Calculated properties

Crystal, Case, Theory, Remark, Result
reaction SiH₃N(CH₃)₂* → N(CH₃)₂* + SiH₃* on Si-terminated tetragonal MoSi₂(112) precovered with 5.6 I per nm², surface cell area 1.24 nm², RPBE//rev-vdW-DF2, "the surface itself rearranges; the layer rearranges into a higher form than its reference, and a lower one may exist; the search may have missed a lower arrangement of the layer; the reactant is unbound in this method, so this means little", activation barrier from the adsorbed reactant 1.39 eV
CH₃OH* → CH₃O* + H* on Ir(111) precovered with 7.8 CO/nm², surface cell area 1.03 nm², RPBE//rev-vdW-DF2, "the layer rearranges into a higher form than its reference, and a lower one may exist; the reactant is unbound in this method, so this means little", activation barrier from the adsorbed reactant 0.89 eV
cleavage reaction N₂H₄(a) → 2 NH₂(a) on the CH₂CHCHCH₂-covered Mo(110) facet (1.8 CH₂CHCHCH₂ per square nanometre), surface cell area 1.12 nm², optB88-vdW//rev-vdW-DF2, the same calculation in rev-vdW-DF2 missed its lab check on clean surfaces' barriers; the layer has a lower arrangement that the search missed, "activation barrier from the adsorbed reactant 0.18 eV; reverse activation barrier from the separately adsorbed products 3.23 eV; energy of the transition state less that on the clean surface, both relative to the gas 0.27 eV"
SiHCl* → SiH* + Cl* on Rh(100), -, optB88-vdW//rev-vdW-DF2, the same calculation in rev-vdW-DF2 missed its lab check; the saddle is mainly another motion than the bond's breaking, activation barrier from the adsorbed reactant 0.03 eV
the reaction HCOOH* → HCOO* + H* on Ru(0001) precovered with 5.9 CH3 per nm², 1.02 nm² cell, optB88-vdW//rev-vdW-DF2, the same calculation in rev-vdW-DF2 missed its lab check on clean surfaces' barriers, "activation barrier from the adsorbed reactant 0.15 eV; reverse activation barrier from the separately adsorbed products 1.52 eV; energy of the transition state less that on the clean surface, both relative to the gas -0.18 eV"
reaction C2* → 2 C* on Al/Cu-terminated θ-CuAl2(101), -, r²SCAN+rVV10//rev-vdW-DF2, the same calculation in rev-vdW-DF2 missed its lab check; the surface itself rearranges, activation barrier from the adsorbed reactant 1.71 eV
CH₂NH(a) → CH₂N(a) + H(a) on RuAl(110)-Al/Ru, -, RPBE//rev-vdW-DF2, -, activation barrier from the adsorbed reactant 0.68 eV; energy of the transition state relative to the gas-phase reactant -0.36 eV